When Ti₃Zn₂Ga intermetallic (space group P-3m1, no. 164) (at the lattice parameters of Sc₃Zn₂Ga) is calculated with r2SCAN+SOC, the density of states within about 0.2 eV of the Fermi level is 0.909 states/eV per atom. We ran DFT (LDA) on 3R graphite (C) (+2% strain along the [11-20] axis, no transverse cell relaxation) (remark: without LO-TO splitting) and found that its highest zone-center phonon is 1547 cm-1. In experiments on unstrained C (diamond, Fd-3m), the highest zone-centre phonon is 1332.3 cm⁻¹ (triply degenerate, only first-order mode, Raman).